According to MS2, wurtzite CdS (P63mc) (+1.5% biaxial strain in the (0001) plane) has a calculated electronic band gap of 1.48 eV. Experiment gives unstrained CdS (hexagonal, P63mc) a band gap of 2.42 eV.
According to PET-OMat-S (machine-learned potential), ordered Ge0.25Si0.75 (Fmm2, No. 42) (-1% uniaxial strain along [100]) has an atomic volume of 22.2 Å³ per atom.
According to PBEsol, BeTe (F-43m) (-1% uniaxial strain along [111]) has an atomic volume of 21.9 Å³ per atom.
According to PBEsol, zinc blende aluminum monophosphide (+0.8% uniaxial strain along [001]) has an incompressibility of 86 GPa. As measured, unstrained AlP (F-43m) has a bulk modulus of 95 GPa.
At the PET-OMat-S (machine-learned potential) level, TiTaNb2 (P4mm, No. 99) (remark: without LO-TO splitting) shows a maximum zone-center phonon frequency (no LO-TO splitting) of 208 1/cm.
At the SCAN level, Ca3SbCl3 (Pm-3m) shows a conduction-band effective mass of 0.46 m0.
At the HSE06@PBE level, zinc blende ZnTe shows a calculated electronic band gap of 2.20 eV. As measured, it has a band gap of 2.3 eV (300 K).
According to HSE06@PBE, antifluorite dipotassium selenide has a calculated electronic band gap of 3.05 eV.
According to r2SCAN, AlB2N2P (I-4m2, No. 119) (-1.2% biaxial strain in the (001) plane) has a conduction-band effective mass of 0.34 m0.
According to PET-OMat-S (machine-learned potential), Nb3Ru2Al (P4/mmm, No. 123) has a ΔHf of -0.19 eV/atom.
According to PET-MAD-S 1.6 (machine-learned potential), In2AlN3 (P-3m1, No. 164) (+2.4% uniaxial strain along [0001]) has an atomic volume of 11.3 Å³ per atom.
According to PW91, CsCl-type IrAl (remark: doubtful) has a mean density of states in a window of roughly ±0.4 eV centred on EF of 0.255 states/eV per atom.